Calculated properties

monoclinic silver disilicate (Ag6Si2O7) (No. 13)
functional: r2SCAN
elastic constant C46: 1.1 GPa

orthorhombic Mn6 Nb5 Ti1 (No. 71)
functional: r2SCAN
imaginary part of the dielectric constant due to interband transitions at 0.5 eV: 8.7
imaginary part of the dielectric constant due to interband transitions at 0.75 eV: 6.3
imaginary part of the dielectric constant due to interband transitions at 1 eV: 15
imaginary part of the dielectric constant due to interband transitions at 1.25 eV: 23
imaginary part of the dielectric constant due to interband transitions at 1.5 eV: 34
imaginary part of the dielectric constant due to interband transitions at 2 eV: 48